First-principles data

DFT (r2SCAN) predicts that the Ti-P complex formed by replacing two Ru atoms with one Ti and one P in hexagonal Ru (elemental ruthenium) (space group #194) (96-site supercell, 4.06 Å apart, on lattice sites 4.27 Å apart, sharing 3 host neighbours) (remark: this method missed its lab check on indium's pairs in Cu and Ag; the interaction reaches far, so further shells and periodic images may matter) has a pair binding energy (positive when binding is favorable) of -0.219 eV. r²SCAN on HSE06 geometries predicts that an interstitial H atom neighboring Mg replacing Al in θ-aluminium oxide (charge +1, spin 1/2, on the Al site with 6 O at a mean 1.93 Å, about C1 symmetry, nucleus: O with 2 Al at 1.73 Å and 1 Mg at 1.94 Å, 2.82 Å from the atom with the most spin) (remark: HSE06, which gave the structure, may spread the hole too far) has an e²qQ/h for ¹⁷O of 2.75 MHz and an atomic spin population (Voronoi partitioning) of 0.044 electrons. r²SCAN on HSE06 geometries gives an O-site vacancy neighboring Li replacing Ga in β-gallia (charge +1, spin 1/2, on the Ga site with 4 O at a mean 1.84 Å and the O site with 3 Ga at a mean 1.91 Å, about C1 symmetry, nucleus: O with 1 Li at 1.87 Å and 2 Ga at 1.89 to 2.03 Å, with the most spin) (remark: in a test radical the isotropic part was over 25% off the all-electron value) a ¹⁷O isotropic hyperfine coupling constant of -97.9 MHz and a ¹⁷O anisotropic hfi parameter (A∥ − a)/2 of -114 MHz. r²SCAN ΔSCF on r²SCAN+rVV10 geometries predicts that an O atom (in C5H13O2Si; bonded to C and Si; one of 2 alike) of the adsorbed product of the step Si-H* + Si(nPr)(OMe)3 → Si-Si(nPr)(OMe)2* + MeOH on H/Si(100)-(2×1) (1 ML, one H per dimer atom) (coverage 0.85 per nm²) (remark: not checked against measurements; the product may have lower forms) has an initial-state part of the O 1s shift (relative to O bonded to C and Si in gaseous Si(nPr)(OMe)3) of 0.58 eV. r²SCAN+rVV10 on rescaled r²SCAN geometries predicts that one Br atom captured by the Mo monovacancy in cubic Mo₃Si (trimolybdenum silicide) (space group #223) (Br next to 6 Mo and 3 Si, including the vacancy's formation, Br taken from Br2 gas, removed Mo referred to the pure element) (remark: not checked against measurements) has a heat of solution without zero-point correction of 4.87 eV and an energy of solution corrected for zero-point vibrations using r2SCAN frequencies of 4.89 eV. r²SCAN ΔSCF gives Sc replacing Si neighboring F replacing C in 4H-carborundum (4H polytype, charge 0, on the C site with 4 Si at 1.89 Å and the Si site with 4 C at 1.89 to 1.90 Å, atom: F with 1 Si at 1.64 Å and 1 Sc at 2.01 Å, part of the defect) (remark: such values missed their lab check, which had only other elements) a F 1s XPS chemical shift vs. F on the C site (q = +1) of -0.63 eV, an initial-state contribution to the F 1s core-level shift relative to substitutional F on the C site in charge state +1 of -0.88 eV and a final-state component of the F 1s CLS (vs. F_C with q = +1) of 0.25 eV. hybrid DFT (HSE06) predicts that Be replacing In in c-indium sesquioxide (charge 0, spin 1/2, on the In site with 6 O at a mean 2.19 Å, about C1 symmetry, nucleus: In with 6 O at 2.18 to 2.20 Å, 3.7 Å from the atom with the most spin) (remark: a lower, rearranged state exists; the isotropic part lacks core polarization) has an isotropic part of the ¹¹⁵In hyperfine interaction of -13.4 MHz and an anisotropic ¹¹⁵In hyperfine interaction constant b (A∥ = a + 2b) of -0.39 MHz. hybrid DFT (HSE06) gives Hf replacing Al neighboring C replacing N in w-aluminium nitride (charge +1, spin 1/2, about C3v symmetry, nucleus: Al with 4 N at 1.89 to 1.90 Å, 2.87 Å from the atom with the most spin) (remark: the isotropic part lacks core polarization) an a_iso(²⁷Al) of 7.15 MHz and a ²⁷Al anisotropic hyperfine constant b (A∥ = a + 2b) of 0.34 MHz. HISS + one-dimensional multiphonon theory with HSE06 coupling gives an interstitial H atom in zinc-blende cadmium(II) telluride (space group #216) (net spin 1 μB at charge 0 and 0 μB at charge -1) (remark: one charge is never the lowest (negative U); one vibration describes it poorly; from an extrapolated curve; such values missed their lab check badly, and real capture can be far faster) a σp(T = 300 K) for direct multiphonon capture of a hole at a defect of charge -1 of 1.5e-14 cm². binary-encounter-Bethe (BEB) theory on G0W0 levels//ωB97X-D3(BJ) gives gaseous GeCl4(NHMe2) (name: tetrachloro(dimethylamine)germanium) (remark: not checked against measurements) an ionization rate constant Kiz for Maxwellian electrons at Te = 2 eV of 4.8e-16 m³/s, an ionization rate constant Kiz for Maxwellian electrons at Te = 3 eV of 4.6e-15 m³/s, an ionization rate constant Kiz for Maxwellian electrons at Te = 5 eV of 3.3e-14 m³/s and an ionization rate constant Kiz for Maxwellian electrons at Te = 10 eV of 1.8e-13 m³/s. r²SCAN+rVV10 predicts that 5 Fe atoms clustered on an α-cristobalite SiO₂(101) surface having 4.9 single surface hydroxyls (one OH per Si) per nm² (unreacted with the surface) (remark: this method missed its lab check; may include a change of the surface itself; rests on an intact structure that is metastable against reacting with the surface; the flat form may be barely stable, or a saddle; the flat form isn't level) has a relative energy of the upright or heaped isomer with respect to the flat-lying isomer of -2.30 eV. hybrid DFT (HSE06) gives W replacing Ge in triclinic Ge₄Se₃S (space group #2) (an ordered alloy, on the 2i site with 1 S + 2 Se neighbours at a mean 2.53 Å) (remark: spin-orbit coupling matters here, and is left out; less sure for a partly filled d or f shell) a charge-state transition level (+/0) referenced to the VBM of 0.73 eV, a charge-state transition level (+/0) under the CBM of 0.73 eV, a charge-state transition level (0/−) referenced to the VBM of 0.99 eV and a charge-state transition level (0/−) under the CBM of 0.48 eV.